[DFT-r2SCAN] amorphous InGaZnO4 cooled from the melt at 3 K/ps, In atom (bonded to 5 O; 2.57 Å from the defect) at an O vacancy holding two H (charge +2; as one H on metal and a hydroxyl; the missing O was bonded to 3 In and 1 Zn; nearest metals In at 2.1 Å, In at 2.1 Å, In at 2.6 Å, Zn at 2.7 Å and Ga at 3.2 Å) (remark: not checked against measurements; a learned potential made the glass; without the cell's charged background, about 0.2 eV higher per unit of positive charge; with the core hole its sign may differ): ΔEB(In 1s, initial state) with respect to the pristine-film In average = 0.41 eV, In 1s binding energy shift in the initial-state approximation, relative to the same atom without the defect = 0.43 eV
[r2SCAN+rVV10] V_O defect in the interface region of a-Al2O3 on a-In3GaZn2O8, 5.2 Å into the amorphous Al2O3 from interface 1, total charge 0, reaction: the O vacancy + H2 → 2 H on its cations (remark: one path at one site in one model; may include a change elsewhere in the stack; not checked against measurements): final-state energy on the reaction path, measured from the unreacted neutral site and isolated H2 = -0.81 eV
[r2SCAN+rVV10] one Au atom on free-standing pristine monolayer InSe, at its deepest site: out-of-plane distance from the centre plane of the sheet = 0.00 Å, Bader charge of Au = -1.04 e, local magnetic moment on the Au atom from Hirshfeld partitioning = 0.08 Bohr magnetons, spin moment of the whole cell (N↑ − N↓) = 1 Bohr magnetons, closest Au–In distance = 2.71 Å
[PBEsol ΔSCF on r2SCAN+rVV10 geometries] amorphous Al2O3 with 7.2 OH groups/nm², surface Al atom (bonded to 6 O; 2.0 Å below the adsorbate-free surface's top heavy atom) beside reacted HCl (split into Cl (on Al) and H (on O)), adsorption density 0.90 nm⁻² (remark: its lab check passed, but had no case like this; one small patch, and a learned potential made the glass; the surface is metastable, as it has a lower form; its calibration, in a metal, may not carry over; other products may be lower): binding energy Eb of the aluminum 2p3/2 level with respect to the vacuum level of the surface without adsorbates (calibrated to one measured line) = 79.72 eV
[DLPNO-CCSD(T)/CBS//B3LYP-D4 plus ωB97M-V/SMD solvation] aqueous cleavage of the Si-O bond of Si(OH)3-OCH3 (a cluster model of deposited SiO2) by OH⁻, 3 added explicit waters, c(etchant) = 1 mol/L, along the associative path (remark: this method missed its lab check; the change with temperature is unreliable): per-bond log10 TST rate (rate in s⁻¹) for 1 M etchant at T = 80 °C = 4.9
[transition-state theory on RPBE//r2SCAN+rVV10] Si(111), with one H on each top Si atom, etch step (*Si)GeH3 + H2O(g) → *SiH + GeH3(OH)(g) (H2O breaking the last Ge-Si back bond), 1.15 nm² cell (remark: r2SCAN+rVV10 missed its lab check on barriers): common logarithm of the rate in s⁻¹ per empty site for crossing the barrier from the gas at 1 Torr and 25 °C = -29.9, common logarithm of the rate in s⁻¹ per empty site for crossing the barrier from the gas at 1 Torr and 250 °C = -16.2, common logarithm of the rate in s⁻¹ per empty site for crossing the barrier from the gas at 1 Torr and 600 °C = -8.8
[HSE06 ΔSCF on r2SCAN+rVV10 geometries] bare (-111) surface of monoclinic ZrO2, Si atom (in Cl3Si; bonded to 3 Cl, and to O of the surface) of reacted SiCl4 (split into Cl3Si (on O and Zr) and Cl (on Zr)), adsorption density 0.75 nm⁻² (remark: not checked against measurements; other products may be lower): Si 2p3/2 BE shift from Si with 4 bonded Cl neighbors in SiCl4 vapor = -1.37 eV
[transition-state theory on optB88-vdW//r2SCAN+rVV10] bare Mo(110) slab, reaction Ru(EtCp)2 → C14H17Ru* + H* (by C-H scission; Ru(EtCp)2 = bis(ethylcyclopentadienyl)ruthenium) at a full inhibitor layer of (dimethylamino)trimethylsilane (bound by SiMe3(NMe2) → SiC5H14N* + ½ H2; 2.0 per nm²), 1.54 nm² surface unit cell, gas-phase pressure of 10 Pa (remark: not checked against measurements; the inhibitors move aside, over an unknown barrier; with estimated vibrations): Arrhenius activation energy Ea with the adsorbed state as initial state, T = 250 °C = 1.23 eV, lg(k/s⁻¹) for the reaction starting from the adsorbed state, 250 °C = 1.1, log10 of the backward rate constant (s⁻¹) at 250 °C = 3.3, log10 of the reactive uptake coefficient at 250 °C = -9.1
[ωB97M-V//ωB97X-D3(BJ)] the gas-phase dissociative ionization e⁻ + TeEtCl → TeCl⁺ + C2H5 + 2 e⁻ (remark: not checked against measurements): reaction threshold energy from thermochemistry at 0 K = 11.04 eV
[PBEsol + Landauer transport] Co at the Σ11 (332)[1-10] symmetric tilt grain boundary in fcc Cu, sitting substitutionally on Cu positions, solute excess counted as 0.83 solute atoms per nm² (remark: the same calculation in r2SCAN missed its lab check on pure metals' clean boundaries; the solute hardly binds there; the solute's site lies off the boundary plane; what a magnetic solute adds depends strongly on the functional; may not be converged): solute contribution to the specific grain boundary resistance = 0.072 fΩ m², resistance–area product (RA) = 0.254 fΩ m², average probability of electron reflection = 22.2 %, Landauer–Büttiker conductance per unit area = 0.8732 ×10¹⁵ S/m²
[RPA+rSE@PBEsol//r2SCAN+rVV10] MoO2Cl2 adsorbed on hydroxylated monoclinic HfO2(-111), with 2.3 terminal OH, 2.3 bridging OH and 2.3 H2O per nm², coverage 0.76 per nm², intact (remark: not checked against measurements; a bond of the surface opens): adsorption energy E_ads (negative = exothermic) = -2.48 eV
[PBE0-D3(BJ)/SMD//B3LYP-D4 with no outer waters] aqueous conversion of [TiO(C2H2O4)(H2O)4]²⁺ (distorted octahedral, singlet, ligand bound by 1 carboxyl O, protonated at carboxyl O ×2) to [Ti(C2HO4)(OH)(H2O)3]²⁺ (octahedral, singlet, ligand bound by 2 carboxyl O, protonated at carboxyl O), balanced by liquid water; ligand, in any protonation state: oxalate (remark: not checked against measurements): ΔG°(25 °C) = 4.0 kJ mol⁻¹
[rev-vdW-DF2//r2SCAN+rVV10] bare Ru(0001) slab, reaction [C4H9S]* + Hf(NO3)4 → NO3* + [C4H9S]Hf(NO3)3 at a full inhibitor layer of butanethiol (bound by BuSH → C4H9S* + ½ H2; 5.7 per nm²), 1.57 nm² periodic slab model (remark: not checked against measurements; from a constrained structure, not a true saddle; the adsorbed precursor is ionized, so this holds only at about one per cell): ETS − EIS, with the adsorbed state as initial state (IS) = 4.54 eV
[r2SCAN-D4//ωB97X-D3(BJ)] the gas-phase dissociative electron attachment e⁻ + As(CF3) → As + CF3⁻ (remark: not checked against measurements): reaction threshold energy from thermochemistry at 0 K = 0.78 eV
[DFT-r2SCAN] alpha-quartz silicon(IV) oxide in P3221, (S_O–V_Si) defect complex, charge -2, atom: S with 1 O at 1.71 Å and 1 Si at 2.13 Å, part of the defect: net Bader charge on S in the ground state = -0.15 e
[r2SCAN+rVV10] MeOH adsorbed on Ir(111), with a quarter layer of O in fcc hollows (2×2), associative (non-dissociative) adsorption at 0.98 nm⁻²: surface distortion energy = 0.07 eV, adsorbate strain energy (distortion/interaction analysis) = 0.03 eV, interaction energy of adsorbate and substrate frozen in their adsorbed geometries = -1.17 eV, nonlocal correlation contribution to the adsorption energy (dispersion) = -0.29 eV, zero-point energy change upon adsorption (ΔZPE) = 0.07 eV, highest harmonic wavenumber of the adsorbate = 3630 1/cm
[LDA on rescaled PBEsol geometries] Rh (elemental rhodium) in Fm-3m, open [11-2] step on the (111) surface, no reconstruction, monolayer-high, from the (465) vicinal surface with 13.3 Å wide terraces (remark: such dipoles came out smaller than the few measured ones): step dipole per period along the edge (positive values lower the work function) = 0.359 D
[r2SCAN+rVV10 on r2SCAN geometries] fluorinated MgO(111), with 13.1 bridging F per nm², recoil ejection of MgF from the surface, kick along the outward normal to the group MgF as a whole with ligands that it shared with its neighbours, which has 3 Mg-O, 2 Mg-F and 2 F-Mg bonds to the surface and whose Mg lies 0.96 Å below the highest atom, 0.91 nm² cell at 0 K (remark: not checked against measurements): frozen-geometry removal energy E_rem of neutral MgF = 11.25 eV
[r2SCAN ΔSCF on r2SCAN+rVV10 geometries] O-terminated TiN(111) (1 ML of O on the sites of the next N layer, with H on one third of the O atoms), C atom (bonded to 3 H and C; one of 3 alike) of intact adsorbed AlEt3, adsorption density 1.08 nm⁻² (remark: its lab check passed, but had no case like this; an idealized termination; the hole is probably overscreened in this small cell): C 1s binding energy (referenced to the Fermi level, calibrated to one measured line) = 284.56 eV
[DFT-PBEsol] diffusion of the Ir vacancy along the coincidence interface of IrAl(110) with Ta-terminated WC-type TaN(0001), matched at 9:16 surface cells, rotated by 5.9°, TaN strained by -0.4% and -4.2% (remark: the same calculation in r2SCAN missed its lab check; an idealized interface): E_seg relative to the same defect in bulk IrAl (negative = bound) = 0.82 eV
[r2SCAN+rVV10] a 3-atom Ni cluster on bare AlN(10-10), lowest heaped or upright form (remark: the heaped form may be barely stable, or a saddle): min. d(Ni–Ni), intracluster = 2.22 Å, d_min to surface N = 1.88 Å, Σq_Bader over the cluster atoms = -0.28 e, Hirshfeld net spin population N↑ − N↓ of the cluster = 2.1 Bohr magnetons, energy to detach the cluster from the support with its shape held frozen (positive if bound) = 5.22 eV
[ωB97X-D3(BJ)] reactant complex of the gas-phase abstraction Ru(CH2CHCHCH2)(PhEt) + Cl → Ru(cyclo[C(CH2CH2)CHCHCHCHCH])(CH2CHCHCH2) + HCl, doublet; PhEt: ethylbenzene: length of the C–H bond that is cleaved in the reaction = 1.10 Å, Mayer bond index of the C-H bond that the reaction cleaves = 0.97, Cl–H distance (bond formed in the reaction) = 3.34 Å, Cl-H MBO (bond formed on reaction) = 0.00
[rev-vdW-DF2] TaI4 on N-terminated ε-TaN(10-11) (remark: this method missed its lab check on binding energies; some starts fell apart, so it may be short-lived): harmonic Gibbs free energy of adsorption at 10 Pa and 200 °C = -4.00 eV, harmonic Gibbs free energy of adsorption at 10 Pa and 300 °C = -3.71 eV, harmonic Gibbs free energy of adsorption at 10 Pa and 400 °C = -3.42 eV
[ωB97M-V/C-PCM//B3LYP-D4] aqueous reaction Si(NHSiH3)3-NH2 + HF + H3O⁺ (Si–N cleavage, silicon nitride cluster model), associative reaction path, 1 M etchant as a preformed complex, 3 added explicit waters (remark: this method missed its lab check; the change with temperature is unreliable; ωB97M-V's Si-N barriers are far below those from measured etch rates): lg(k/s⁻¹) per bond from Eyring theory at 80 °C and c(preassociated etchant) = 1 mol/L = 7.7
[DFT-r2SCAN] amorphous mixed oxide of indium, gallium and zinc in the atomic proportions 1:2:1, Ga atom (bonded to 4 O; to 5 O without the defect; 2.35 Å from the defect) at an O vacancy holding two H (charge 0; as two H on metals; the missing O was bonded to 1 Ga and 3 Zn; nearest metals Zn at 1.7 Å, Zn at 1.9 Å, Zn at 1.9 Å, Ga at 2.4 Å and In at 3.5 Å) (remark: not checked against measurements; a learned potential made the glass; includes a lasting rearrangement of the glass; with the core hole its sign may differ): ΔEB(Ga 1s, initial state) with respect to the pristine-film Ga average = 0.03 eV, Ga 1s binding energy shift in the initial-state approximation, relative to the same atom without the defect = 0.59 eV
[PBE0-D3(BJ)//ωB97X-D3(BJ)] gas-phase ion-pair formation e⁻ + InMe2Ph → InMe2⁺ + Ph⁻ + e⁻ (remark: not checked against measurements): reaction threshold energy from thermochemistry at 0 K = 7.95 eV
[DFT-r2SCAN] amorphous mixed oxide of indium, gallium and zinc in the atomic proportions 3:2:1, O atom (bonded to 2 In and 2 Ga at 1.83 to 2.57 Å), quenched structure 2, no defects (remark: such values missed their lab check; a learned potential made the glass; the sign means little, as η is near 1): NQCC C_Q for ¹⁷O = -2.85 MHz, ηQ = 0.96
[HSE06 + Boltzmann transport with a constant relaxation time] Ge2LaLi in Pnma, at the r2SCAN equilibrium geometry, lattice constants ordered b < a < c (remark: the same calculation in r2SCAN missed its lab check on Hall coefficients for a constant mean free path; so anisotropic that a polycrystal's value can lie far from the mean): ordinary Hall coefficient R0 at 295 K in a weak field parallel to a (negative for electron-like carriers) = -12.3 ×10⁻¹⁰ m³/C, ordinary Hall effect (OHE) coefficient in a weak b-axis magnetic field at 295 K (negative for electrons) = -9.59 ×10⁻¹⁰ m³/C, normal Hall coefficient at 295 K in a weak magnetic field parallel to c (negative for n-type conduction) = 4.19 ×10⁻¹⁰ m³/C, direction-averaged initial slope dρ_H/dB of the ordinary Hall resistivity at 295 K (negative if electron-like) = -5.90 ×10⁻¹⁰ m³/C
[rev-vdW-DF2] single Ta-for-Pt substitution in the uppermost atomic plane of Pt(111) (remark: this method missed its lab check on pure metals): substitutional energy of Ta at the Pt site (μ_Ta and μ_Pt from the pure solids) = -2.62 eV, seg. energy (ref. like site at depth 4.6 Å, negative favors this site) = 1.01 eV
[r2SCAN+rVV10] a free-standing (210) film of 12 cation layers cut from antipolar orthorhombic (Pbca) Hf0.5Zr0.5O2, indexed on a 10.0 × 5.2 × 5.1 Å cell, Hf and Zr in alternate planes, bare (remark: not checked against measurements): ECN of cation layer 7 from the higher-vacuum-level face = 6.9, ECN of cation layer 8 from the higher-vacuum-level face = 6.9, ECN of cation layer 9 from the higher-vacuum-level face = 6.8, ECN of cation layer 10 from the higher-vacuum-level face = 6.9, ECN of cation layer 11 from the higher-vacuum-level face = 6.7, ECN of cation layer 12 from the higher-vacuum-level face = 5.3
[RPBE//rev-vdW-DF2] CHCCHC on Ni(111) (remark: the same calculation in rev-vdW-DF2 missed its lab check): E_form using CH4 gas and H2 gas as references = 6.37 eV
[r2SCAN ΔSCF on HSE06 geometries] amorphous HfO2 film on amorphous In2O3, O atom (bonded to 2 In at 2.03 to 2.21 Å and 1 Hf at 2.04 Å; 1.0 Å into the amorphous In2O3 from the interface) in a stack (remark: atoms' shifts narrowly missed their lab check; one small model of the interface): O 1s binding energy shift relative to the average inside the amorphous In2O3 = -0.18 eV